We ran DFT-r2SCAN on a Zn atom (bonded to 5 O; to 6 O without the defect; 3.54 Å from the defect) at interstitial H (charge -1; as H on metal; nearest metals Zn at 1.6 Å, Ga at 2.4 Å, Ga at 2.6 Å, Zn at 3.3 Å and Zn at 3.4 Å) in amorphous InGaZnO4 (cooled at 270 K/ps) (remark: not checked against measurements; a learned potential made the glass; usually not the lowest form at this charge; includes a lasting rearrangement of the glass; without the cell's charged background, about 0.2 eV higher per unit of positive charge; with the core hole its sign may differ) and found that its initial-state Zn 1s binding-energy shift (relative to its element's mean in the defect-free film) is -0.51 eV and its initial-state Zn 1s binding-energy shift (relative to the same atom without the defect) is -0.16 eV. When Al(CH3)3* → Al(CH3)2* + CH3* on Al/Rh-terminated RhAl(110) is calculated with optB88-vdW//rev-vdW-DF2 (remark: this method puts whole depositions too far uphill), the reaction energy (each species adsorbed separately) is -0.01 eV. When an In atom (bonded to 4 O; to 5 O without the defect; 2.25 Å from the defect) at an O vacancy (charge +2; the missing O was bonded to 4 In; nearest metals In at 1.7 Å, In at 2.1 Å, In at 2.3 Å, In at 2.5 Å and Zn at 3.2 Å) in amorphous multicomponent oxide with In, Ga and Zn cations in a mole ratio of 5:1:6 is calculated with HSE06 on r2SCAN geometries (remark: such values missed their lab check, which had only other elements; a learned potential made the glass; includes a lasting rearrangement of the glass), the quadrupole coupling C_Q of ¹¹⁵In is 282 MHz. We ran r2SCAN+rVV10 on La-doped wurtzite Ga0.75Sc0.25N with La on 2.08% of cation sites (stress-free, one quasi-random Ga35Sc12LaN48 cell, lowest unconstrained path found for polarization reversal in 48 formula units) and found that its volume per cation site (at the transition state) is 24.86 Å³, its c/a ratio (at the transition state) is 1.609 and its theoretical band gap (at the transition state) is 2.4 eV. When V_O with 2 added H near the a-Al2O3/a-InGaZn4O7 interface (0.1 Å into the amorphous Al2O3 from interface 1) is calculated with HISS (remark: one site in one model; a nearby site is lower; a lower state of another sort isn't counted; a lower structure may be missing; not checked against measurements), the binding energy (positive if bound) relative to 2 free H atoms (charge +2 before and after) is 5.62 eV. When hydroxylated bixbyite Y2O3(111), with 3.1 bridging OH per nm², after replacing 0.5 OH per nm² by Cl (1.94 nm² cell) is calculated with r2SCAN+rVV10, the mean Bader charge before the modification (surface Y bonded to 1 Cl of the added atoms) is 2.23 e, the mean Bader charge after the modification (surface Y bonded to 1 Cl of the added atoms) is 2.21 e, the mean length of the intact back bonds to O before the modification (surface Y bonded to 1 Cl of the added atoms) is 2.276 Å and the mean length of the intact back bonds to O after the modification (surface Y bonded to 1 Cl of the added atoms) is 2.266 Å. We ran r2SCAN+rVV10//rev-vdW-DF2 on CH3CHOH* dissociation to CH2CHOH* + H* at the (111) surface of copper (remark: not checked against measurements) and found that its reaction energy (each species adsorbed separately) is -0.10 eV. We ran DD-PBE0 on HSE06 geometries on a complex of the hydrogen interstitial and a vacancy on the oxygen sublattice (H_i–V_O) in monoclinic HfO2 in P21/c (charge -2, spin 1/2, on the O site with 4 Hf at a mean 2.20 Å, about C1 symmetry, nucleus: Hf with 1 H at 1.96 Å and 6 O at 2.10 to 2.31 Å, 3.22 Å from the atom with the most spin) and found that its net spin on the atom (in its Voronoi cell) is 0.151 electrons. We ran DFT-r2SCAN on an O atom (bonded to 3 Ga at 1.88 to 1.91 Å) in a-GaZnO (Ga:Zn = 2:1) (defect-free, quenched sample 2) (remark: such values missed their lab check; a learned potential made the glass) and found that its quadrupole coupling C_Q of ¹⁷O is 6.29 MHz and its field-gradient asymmetry η is 0.13. When a complex of a vacancy on the silicon sublattice and arsenic at the silicon position (VSi–AsSi) in alpha-quartz SiO2 in P3221 (charge -3, atom: Si with 5 O at 1.63 to 1.83 Å, 1.8 Å from the defect) is calculated with r2SCAN ΔSCF (remark: such values missed their lab check; an unsure alignment; the frozen core may make Si's shifts 10 to 20% too large), the core-level Si 2p binding-energy shift (relative to the perfect crystal) is -2.35 eV and the initial-state part of the Si 2p shift (relative to the perfect crystal) is -2.14 eV. When interstitial H in amorphous In-Ga-Zn oxide (In:Ga:Zn = 1:3:2) (168-atom sample no. 5) is calculated with DFT-HSE06 (remark: a learned potential made the glass; the activation energy is too high, to judge by measurements), the long-range migration barrier from the deepest site (charge +1) is 1.49 eV. When one He atom on free-standing monolayer h-BN with a ten-atom hole (two fused rings) whose 8 rim atoms each carry one H (the relaxed defect's two sides differ, and one is called the upper, at the transition state for passing through) is calculated with r2SCAN+rVV10, the harmonic wavenumber of the guest with the sheet held still (highest mode) is 209 cm-1 and the harmonic wavenumber of the guest with the sheet held still (2nd highest mode) is 113 cm-1. When the reaction Rh(cod)Cp(g) + 35/2 HCHO(g) → Rh(s) + 35/2 CO(g) + 13 CH4(g) (cod: 1,5-cyclooctadiene) is calculated with ωB97M(2) with measured sublimation enthalpies (remark: the same calculation in ωB97M-V missed its lab check), the reaction enthalpy at 298 K is -12.52 eV. We ran r2SCAN+rVV10 on the reaction Si-H + H2S → Si-SH + H2 of one molecule with one Si-H bond in a-SiN:H with 20 at.% H (Si44N62H26 model) (at one 1.48 Å bond picked for a low transition state, with the attacked Si bonded to 1 H and 3 N, and the leaving H to 1 Si) (remark: not checked against measurements; the glass is a bond-switching model) and found that its energy of the molecule beside the bond before it reacts (relative to the free gas and the empty glass) is -0.80 eV. We ran DFT-r2SCAN on an O atom (bonded to 2 Ga and 1 Zn; 3.08 Å from the defect) at an O vacancy holding two H (charge +2; as one H on metal and a hydroxyl; the missing O was bonded to 1 Ga and 3 Zn; nearest metals Ga at 1.8 Å, Zn at 2.1 Å, Zn at 2.3 Å, Zn at 2.8 Å and Zn at 3.3 Å) in amorphous multicomponent oxide with In, Ga and Zn cations in a mole ratio of 1:3:6 (remark: not checked against measurements; a learned potential made the glass; the structure isn't a minimum in HSE06; without the cell's charged background, about 0.2 eV higher per unit of positive charge; with the core hole its sign may differ) and found that its initial-state O 1s binding-energy shift (relative to its element's mean in the defect-free film) is 0.21 eV and its initial-state O 1s binding-energy shift (relative to the same atom without the defect) is 0.20 eV. We ran optB88-vdW//PBE0-D3(BJ) on the gas-phase reaction SiH2(CH3)2 → Si(CH3)2 + H2 (remark: not checked against measurements) and found that its reaction enthalpy at 298 K is 219.3 kJ/mol. We ran transition-state theory on rev-vdW-DF2//r2SCAN+rVV10 on the reaction SiHCl3(g) → SiHCl2* + Cl* (dissociative adsorption) at the two atoms of one dimer (bare Si and bare Si) on H-precovered Si(001)-(2×1), reaction site excepted, with one C atom as the nearest non-bonded top-layer neighbour of like type (2.36 nm² cell) (remark: r2SCAN+rVV10 missed its lab check on barriers) and found that its log10 of the rate constant of crossing the barrier in s⁻¹ (from the adsorbed state, 800 °C) is 10.7 and its log10 of the rate constant of crossing the barrier in s⁻¹ (from the adsorbed state, 1000 °C) is 10.8. We ran PBE0-D3(BJ) on the gas-phase reaction MgCpMe → MgCp + Me (remark: not checked against measurements) and found that its bond dissociation enthalpy at 298 K is 258.6 kJ/mol and its reaction entropy at 298 K and 1 bar is 144 J/(mol K). We ran HSE06 on r2SCAN geometries on an In atom (bonded to 6 O; to 5 O without the defect; 3.84 Å from the defect) at an O vacancy (charge +2; the missing O was bonded to 3 In and 1 Zn; nearest metals In at 2.1 Å, In at 2.2 Å, Zn at 2.4 Å, In at 2.8 Å and Zn at 3.5 Å) in amorphous multicomponent oxide with In, Ga and Zn cations in a mole ratio of 1:1:2 (remark: such values missed their lab check, which had only other elements; a learned potential made the glass; includes a lasting rearrangement of the glass) and found that its quadrupole coupling C_Q of ¹¹⁵In is 164 MHz. When solid Ti(C5H5)2(CH3Se)2 (CH3Se has SMILES C[Se-]) (molecular crystal, space group P41212, 4 formula units per primitive cell) is calculated with rev-vdW-DF2 (remark: this method missed its lab check on differences between like compounds), the change in zero-point energy on sublimation is -2.0 kJ/mol. We ran r2SCAN+rVV10 on zincblende Al0.67Sc0.33N with 4.17% of the cations replaced by Be and 4.17% of the anions by O (stress-free, one quasi-random Al30Sc16Be2N46O2 cell) (remark: not checked against measurements) and found that its lattice constant a is 4.519 Å. When the reactant complex (RC) of the oxidative addition Pt(CH3)2(g) + H2O(g) → PtH(CH3)2(OH)(g) (singlet) is calculated with ωB97X-D3(BJ), the O-H distance (bond that the reaction breaks) is 0.97 Å, the O-H Mayer bond order (bond that the reaction breaks) is 0.97, the Pt-O distance (bond that the reaction forms) is 2.28 Å, the Pt-O Mayer bond order (bond that the reaction forms) is 0.21, the Pt-H distance (bond that the reaction forms) is 2.72 Å and the Pt-H Mayer bond order (bond that the reaction forms) is 0.00. When the elementary step cyclo[CH2CH2CH2CH2CH2CH]* → cyclo[CH2CH2CH2CH2CHCH]* + H* over Si-terminated WSi2(112) (tetragonal phase) is calculated with optB88-vdW//rev-vdW-DF2 (remark: the same calculation in rev-vdW-DF2 missed its lab check), the activation barrier from the adsorbed reactant is 1.75 eV. When a complex of a vacancy on the zinc sublattice and magnesium at the zinc position (VZn–MgZn) in ZnO (charge 0, spin 1, about C1 symmetry, nucleus: Zn with 4 O at 1.93 to 2.01 Å, 3.97 Å from the atom with the most spin) is calculated with DFT-HSE06, the quadrupole coupling eQVzz/h of ⁶⁷Zn is 17.1 MHz, the field-gradient asymmetry η is 0.09, the net spin on the atom (in its Voronoi cell) is 0.007 electrons, the net s spin on the atom (in its PAW sphere) is -0.005 electrons, the net p spin on the atom (in its PAW sphere) is -0.006 electrons and the net d spin on the atom (in its PAW sphere) is 0.018 electrons. When a C atom (bonded to N and 2 C; 2.1 Å above the adsorbate-free surface's top heavy atom) of intact adsorbed benzotriazole on Ru(0001)-p(2×2)-O (θ = 1/4, hcp sites) (coverage 0.99 per nm²) is calculated with PBEsol ΔSCF on r2SCAN+rVV10 geometries (remark: not checked against measurements), the core-level C 1s binding-energy shift (relative to C bonded to N and 2 C in gaseous benzotriazole, 1.38, 1.40 and 1.41 Å from its heavy neighbours, after adding the adsorbate-free surface's work function) is -0.55 eV. We ran PBE0-D3(BJ)//ωB97X-D3(BJ) on formation of a rearranged WH2⁺ ion via e⁻ + WH2Cl → WH2⁺ + Cl + 2e⁻ in the gas phase (remark: not checked against measurements) and found that its thermochemical threshold energy at 0 K is 12.76 eV. We ran rev-vdW-DF2//r2SCAN+rVV10 on the reaction N-H* + HfCl4 → N-HfCl3* + HCl at a full inhibitor layer of methanesulfonic acid (bound by MeSO3H + NH2* → CH3SO3* + NH3; 3.4 per nm²), less one molecule per cell, on amorphous Si3N4 with 4.3 NH2 and 4.3 NH per nm² (1.16 nm² cell) (remark: not checked against measurements; an unconfirmed saddle; its edge-sharing tetrahedra may be unusually reactive; one patch of a glass that a learned potential made; the slab has a lower form) and found that its transition-state energy (relative to the separated reactants) is 0.25 eV, its activation barrier (from the adsorbed state) is 1.26 eV and its shift of the transition-state energy by the inhibitor (inhibited less uninhibited surface, each at its best site) is 1.32 eV. We ran scalar-relativistic PBE0 on the cobalt–yttrium neutral-atom pair in isolation (lowest electronic state found, relative to the separate atoms) (remark: not checked against measurements) and found that its interaction energy (1.2 Å apart) is 33.26 eV, its interaction energy (1.3 Å apart) is 18.45 eV, its interaction energy (1.4 Å apart) is 9.489 eV, its interaction energy (1.5 Å apart) is 4.235 eV, its interaction energy (1.6 Å apart) is 1.288 eV and its interaction energy (1.8 Å apart) is -0.961 eV. When the Ga-O scission intermediate (Ga2O3 model cluster: Ga(OH)2(H2O)-OGa(OH)2(H2O), etchant: H2SO4, solvent: water) (3 further explicit waters, etchant at 1 mol/L, its parts already together, a path on which the metal first binds the new group; at this point: with the bond whole and a new group other than water on the metal) is calculated with B3LYP-D4/C-PCM, the Ga-O distance (bond to the leaving group) is 1.910 Å. When the nickel interstitial (Ni_i) in cubic C in Fd-3m (neutral) is calculated with r2SCAN + T-matrix and Boltzmann transport (remark: this method missed its lab check), the lattice thermal conductivity at 300 K (1e17 defects/cm³) is 2270 W/(m K), the lattice thermal conductivity at 300 K (1e18 defects/cm³) is 2050 W/(m K), the lattice thermal conductivity at 300 K (1e19 defects/cm³) is 1260 W/(m K) and the lattice thermal conductivity at 300 K (1e20 defects/cm³) is 338 W/(m K). When the etch step HF(g) → F (on 1 Ti) + H (on 1 Si) (HF breaking its H-F bond) on bare C54-TiSi2(001) (1.57 nm² cell) is calculated with rev-vdW-DF2//r2SCAN+rVV10 (remark: not checked against measurements; a barrierless path may exist; the surface is metastable, as it has a lower form), the activation barrier (from the adsorbed state) is 0.02 eV, the transition-state energy (relative to the separated reactants) is -0.61 eV and the reverse barrier is 1.43 eV. When an ordered monolayer of the amine C6H7N (R-NH2 → RNH2*, R = phenyl) on pristine TiN(100) (4.48 molecules per nm², 2 per cell) is calculated with BEEF-vdW on rev-vdW-DF2 geometries (remark: not checked against measurements), the reaction energy per molecule (from the uncoated surface and the gas, negative if favourable) is -0.62 eV and the work function of the uncoated surface is 3.14 eV.